Calculated properties

[CCSD(T)//PBE0-D3(BJ)] the gas-phase reaction Co(MeCp)(chd) + NH3 → Co(NH2)(chd) + MeCpH, chd: 1,3-cyclohexadiene (remark: not checked against measurements; a ground state's spin is unsure; a large T1 diagnostic): reaction enthalpy at 298 K = 246.5 kJ mol⁻¹
[scalar-relativistic Hartree-Fock] pair of neutral F and K atoms in vacuum, lowest electronic state found, classical scattering by the repulsive part of the potential, by centre-of-mass energy (remark: not checked against measurements): diffusion cross-section Q⁽¹⁾ at E = 100 eV = 2.27 Å², diffusion cross-section Q⁽¹⁾ at E = 300 eV = 1.29 Å², diffusion cross-section Q⁽¹⁾ at E = 1000 eV = 0.597 Å², diffusion cross-section Q⁽¹⁾ at E = 3000 eV = 0.237 Å²
[r²SCAN + T-matrix and Boltzmann transport] monoclinic hafnium(IV) oxide [P2_1/c, no. 14], hafnium-site tungsten (WHf), charge +2, no free-carrier scattering, 1e20 defects/cm³ (remark: this method missed its lab check on dopants that give free carriers; the defect's scattering is probably a little low; the change in the bonds probably reaches beyond the atoms calculated; the host's anharmonic force constants fit less well than usual): mode-averaged phonon-defect scattering rate at 1.5 THz with only the interatomic force constants (IFCs) perturbed = 0.90 ns⁻¹, mode-averaged phonon-defect scattering rate at 2 THz with only the interatomic force constants (IFCs) perturbed = 3.5 ns⁻¹, mode-averaged phonon-defect scattering rate at 3 THz with only the interatomic force constants (IFCs) perturbed = 23 ns⁻¹, mode-averaged phonon-defect scattering rate at 4 THz with only the interatomic force constants (IFCs) perturbed = 38 ns⁻¹, mode-averaged phonon-defect scattering rate at 6 THz with only the interatomic force constants (IFCs) perturbed = 54 ns⁻¹, mode-averaged phonon-defect scattering rate at 8 THz with only the interatomic force constants (IFCs) perturbed = 76 ns⁻¹
[DFT (r2SCAN)] wurtzite AlN co-doped with Zn (4.17% of cation sites) and Ge (4.17% of cation sites), stress-free, one quasi-random Al44Zn2Ge2N48 cell (remark: the same calculation in r2SCAN+rVV10 missed its lab check): kt² = 5.7 %
[r²SCAN + Kubo-Greenwood on PBEsol geometries] YAl2 [Fd-3m, no. 227], chemical (antisite) disorder, long-range order parameter 0.76, where 1 is ordered and 0 random, atoms at rest, averaged over directions (remark: not checked against measurements): residual resistivity ρ0 = 147 uOhm cm
[DFT (r2SCAN)] amorphous Ga-Zn oxide (Ga:Zn = 1:1), Ga atom (with a share of the trapped electrons; neighbours O at 1.82, 1.90 and 1.90 Å; nearest metal Ga at 2.36 Å; 1.72 Å from the defect) at an O vacancy (charge 0; the missing O was bonded to 3 Ga; nearest metals Ga at 1.5 Å, Ga at 1.7 Å, Ga at 2.7 Å, Zn at 3.1 Å and Zn at 3.2 Å) (remark: not checked against measurements; a learned potential made the glass; with the core hole its sign may differ): initial-state Ga 1s core-level shift (CLS) from the mean Ga binding energy in the defect-free film = -0.22 eV, initial-state Ga 1s core-level shift (CLS) from the same atom's binding energy in the pristine structure = -0.26 eV
[r²SCAN+rVV10] pristine TiN(100), reaction MoO2Cl2 → MoO2Cl* + Cl* at a full inhibitor layer of ethanethiol (bound by EtSH → C2H5S* + ½ H2; 5.0 per nm²), 1.78 nm² cell (remark: not checked against measurements; from a constrained structure, not a true saddle): apparent activation energy relative to the separated reactants = -1.96 eV, change in transition-state energy due to the inhibitor (inhibited − uninhibited, most favorable site on each) = 1.99 eV
[r²SCAN+rVV10] adsorbate-free Ru(0001), surface Ru atom (bonded to 9 Ru, and to N and Hf of the adsorbate; 0.2 Å above the adsorbate-free surface's top heavy atom; one of 2 alike) beside intact adsorbed Hf(NEtMe)4, coverage 0.63 per nm²: minimum bond distance r_min(Ru–Ru) = 2.64 angstrom, d_max(Ru–Ru) = 2.88 angstrom, substrate–adsorbate bond distance d(Ru–N) = 2.25 angstrom, substrate–adsorbate bond distance d(Ru–Hf) = 2.83 angstrom
[B3LYP-D4/C-PCM] breaking of the Ge-H bond by aqueous HF2⁻ in germanium modeled as the cluster Ge(GeH3)2(OH)-H, 3 further explicit waters, etchant at 1 mol/L, associative path (remark: this method missed its lab check; ωB97M-V's barriers for Ge and SiGe are far above those from measured etch rates): increase in Gibbs energy at 25 °C across the pair of points setting the barrier in ωB97M-V = 121.9 kJ mol⁻¹
[r²SCAN-D4//ωB97X-D3(BJ)] NH2⁻ + SnCl(NH2) fragmentation channel in DEA to gaseous SnCl(NH2)2 (remark: not checked against measurements): thermochemical threshold Eth(0 K) = 0.70 eV
[DFT (r2SCAN)] CuAu-ordered Ga0.5Al0.5As [P-4m2, no. 115], aluminum-site tin (SnAl), an ordered alloy: Q_Bader(Sn), q = +1 = 0.87 e
[DFT (r2SCAN)] amorphous indium-zinc oxide (1:2 In:Zn), In atom (bonded to 5 O; to 6 O without the defect; 4.00 Å from the defect) at interstitial H (charge -1; as H on metal; nearest metals Zn at 1.6 Å, Zn at 1.8 Å, Zn at 2.3 Å, Zn at 3.1 Å and In at 3.3 Å) (remark: such values missed their lab check, which had only other elements; a learned potential made the glass; usually not the lowest form at this charge; includes a lasting rearrangement of the glass): ¹¹⁵In NMR quadrupolar coupling parameter C_Q = 175 MHz, ηQ = 0.12
[r²SCAN+rVV10] clean tungsten (110) surface, reaction Hf(NMe2)4 → C8H23HfN4* + H* (by C-H scission; Hf(NMe2)4 = tetrakis(dimethylamido)hafnium) at a full inhibitor layer of 2,2,6,6-tetramethyl-3,5-heptanedione (enol) (bound by Hthd → C11H19O2* + ½ H2; 1.3 per nm²), less one molecule per cell,, 1.48 nm² cell: Bader charge of the reacting W atom at the transition state = 0.19 e, Bader charge of the reacting C atom at the transition state = 0.16 e, Bader charge of the reacting H atom at the transition state = -0.15 e
[ωB97M-V//r²SCAN+rVV10] GaEt3 adsorbed on amorphous SiO2 with 4.1 OH per nm², coverage 0.69 per nm², intact (remark: the same calculation in r2SCAN+rVV10 missed its lab check; one small patch, and a learned potential made the glass; the surface is metastable, as it has a lower form): adsorption energy (negative if bound) = -0.98 eV
[DFT (r2SCAN)] a-In–Ga–Zn–O with cation ratio In:Ga:Zn = 2:1:1, O atom (bonded to 3 In; 3.23 Å from the defect) at an O vacancy (charge 0; the missing O was bonded to 4 In; nearest metals In at 1.7 Å, In at 1.9 Å, In at 2.4 Å, In at 2.7 Å and In at 3.6 Å) (remark: such values missed their lab check; a learned potential made the glass): C_Q(¹⁷O) = 4.31 MHz, ηQ = 0.21
[DFT (r2SCAN)] amorphous indium-zinc oxide (1:3 In:Zn), O atom (bonded to 3 In and 1 Zn; 3.62 Å from the defect) at an O vacancy (charge 0; the missing O was bonded to 1 In and 3 Zn; nearest metals Zn at 1.7 Å, Zn at 1.9 Å, In at 2.2 Å, Zn at 2.4 Å and Zn at 3.1 Å) (remark: such values missed their lab check; a learned potential made the glass; it may ionize in a larger cell): C_Q(¹⁷O) = 3.35 MHz, ηQ = 0.73